Calculated properties

| compound | system | method | remark | result |
|---|---|---|---|---|
| O/Mo(110) (2×1), θ = 0.5 ML, threefold-hollow adsorption | one impact of a neutral 50 eV Ar atom, incident along the normal, on a line that passes 0.97 Å from Mo 0.1 Å below the top and 1.70 Å from Mo at the top, slab at 0 K | PBEsol molecular dynamics | not checked against measurements; one trajectory, not a mean | reflected Ar kinetic energy 3.52 eV; E_f/Ei of the scattered Ar 7.0 % |
| fluorinated monoclinic HfO2(-111), with 18.3 F per nm² | one impact of a neutral 75 eV Ar atom, incident along the normal, aimed at a point 0.1 Å from the highest atom, which is F, on a line that passes 0.08 Å from F 1.8 Å above the top and 0.69 Å from Hf at the top, slab at 0 K | r²SCAN molecular dynamics | not checked against measurements; one trajectory, not a mean | reflected Ar kinetic energy 0.19 eV; E_f/Ei of the scattered Ar 0.3 %; kinetic energy of the F ejected from the front 26.59 eV; exit angle of the F ejected from the front (from the normal) 49 degrees; polar emission angle of reflected argon, measured from the target normal 14 deg; total scattering angle of reflected Ar with respect to the incident beam direction 166 deg |
| clean Cu(111) | one impact of a neutral 50 eV Ar atom, polar angle of incidence 30°, impact parameters of 0.44 Å and 1.77 Å with respect to two first-layer Cu atoms, surface temperature 0 K | r²SCAN molecular dynamics | one trajectory, not a mean | reflected Ar kinetic energy 13.74 eV; E_f/Ei of the scattered Ar 27.5 %; polar emission angle of reflected argon, measured from the target normal 50 deg; total scattering angle of reflected Ar with respect to the incident beam direction 102 deg |